DFT results

Calculations on TlAg31S16 in #44 with r2SCANh yield a density of 6.73 g/cm³ and an energy above competing phases of 21 meV/atom. Calculations on TlSrPb3V3O12 in #2 with r²SCAN yield a density of 6.15 g/cm³, an energy above competing phases of 15 meV/atom and a cohesive energy of 5.27 eV/atom. With r²SCAN, we obtain for Pd2IrTe3 in #62 a density of 10.21 g/cm³, an energy above competing phases of 126 meV/atom, a cohesive energy of 3.93 eV/atom and a states at Fermi level of 0.67 per eV per atom. With r2SCAN+rVV10, we obtain for CsHf8Nb8Si16Sb9Te7 in #8 an energy of formation of -0.6 eV per atom. Calculations on the (110) surface of Sc3Cu4Au in P4/mmm with r²SCAN yield a surface energy of 1.3 J/m². Calculations on double perovskite La2CoFeO6 in #148 with r2SCAN+U yield a calculated least direct gap of 2.51 eV. With r²SCAN, we obtain for a (102) slab of Sr5CaSi2O10 in #103 (remark: on the first side of (102), with the saddle 0.12 eV below the gas) a barrier to splitting gaseous H2 in r2SCAN of 0 eV. With r2SCANh, we obtain for HgIr2Se4 in #227 a volume of 22 Å³ per atom. With r²SCAN, we obtain for VSb2 in #140 an energy of formation of -0.1 eV per atom. With r²SCAN, we obtain for the (110) surface of IrGe2 in Fm-3m a work function of 4.7 eV. With HSE06+D3, we obtain for Mo2O5(SO4) in #2 a calculated band gap of 2.6 eV. Calculations on ThGeS4 in #88 with HSE yield a calculated band gap of 1.6 eV. Calculations on Hf2Ti2Nb2CdB10O2 in #187 with r²SCAN yield a shear modulus of 100 GPa and a Young's modulus of 249 GPa. Calculations on V4Os in #84 with r²SCAN yield a shear modulus of 89 GPa and a Young's modulus of 237 GPa. Calculations on a (001) slab of Ba3Nb2O7 in #139 (slab: large) with RPBE yield an adsorption energy of H by RPBE of -0.11 eV. Calculations on BaInI3 in #62 with r²SCAN yield a shear modulus of 7 GPa and a Young's modulus of 17 GPa. Calculations on Ti2MoN3 in #166 with r²SCAN yield a net moment of 0.0 μB per atom. With r²SCAN, we obtain for VRe2C2 in #194 a shear modulus of 227 GPa and a Young's modulus of 564 GPa. Calculations on Mg4Pd3Sb4 in #215 with r²SCAN yield a net moment of 0.0 μB per atom. Calculations on K3Mg3SbAs2 in Cmme with r2SCAN+rVV10 yield an energy of formation of -0.8 eV per atom. With HSE, we obtain for AlTiAsO6 in P321 (remark: without LO-TO splitting) a top optical phonon of 848 cm⁻¹. Calculations on a (130) slab of ZnGeO3 in #15 with r²SCAN yield a surface energy of 0.8 J/m². With r²SCAN, we obtain for a (10-10) slab of AgAu2Al6 in #164 a work function of 4.1 eV. Calculations on Sc11Ni8Bi11 in #5 with r2SCAN+rVV10 yield a calculated band gap of 0.0 eV. With HSE, we obtain for HfTa2O7 in #46 a calculated band gap of 4.5 eV. Calculations on Li on Mg's site in Mg2Al2Te2S3 in P-3m1 with the study of a defect (r2SCAN+rVV10, against HSE06's band edges, with one trapped carrier's self-interaction removed) yield a defect's formation energy in mid-gap, under the growth that favours it of 0.87 eV. With HSE, we obtain for CaSnF6 in #163 a calculated least direct gap of 8.08 eV. With r2SCAN+rVV10, we obtain for NaOH·H2O in Pbca an energy of formation of -1.3 eV per atom. In the lab, it shows a formation enthalpy of -732.7 kJ/mol for NaOH(H2O) (298 K). With HSE, we obtain for Cs2InRhTe2Se2 in P2/m a calculated band gap of 1.2 eV. With r²SCAN, we obtain for a (001) slab of MgRhSn2 in #62 a surface energy of 0.7 J/m². With r²SCAN, we obtain for Ti3S4 in #176 an energy of formation of -1.7 eV per atom. Calculations on SrCe2O2 in #139 with r²SCAN yield a volume of 32 Å³ per atom.